DFT results

r2SCAN meta-GGA gives V4Mo2Al3 in C2/m a V/N of 14.5 A^3/atom.

r2SCAN meta-GGA gives Ti3Rh2Zn in P4/mmm a V/N of 14.9 A^3/atom.